{"compound": "IrRbPoO6", "space_group": "P312, trigonal", "method": "HSE", "theoretical bandgap energy [eV]": 0.5}